crystal	system	method	remark	share of the named motion in the band [%]
amorphous SiO2 with 4.1 OH per nm²	band of the bend of OH bonded to Si (mixed with the Si-O stretch of OH bonded to Si; the higher in wavenumber of 2 such; one mode per cell) at the reacting site before the step O-H* + O-HfCl3* → (O)2HfCl2* + HCl (earlier: HfCl4 binds at O-H and loses Cl as HCl), 1.5 nm² cell	r²SCAN+rVV10	one small patch, and a learned potential made the glass	56